Computed values

- TiS<sub>2</sub> (R-3m): hybrid DFT (HSE06) calculated monolayer band gap 0.78 eV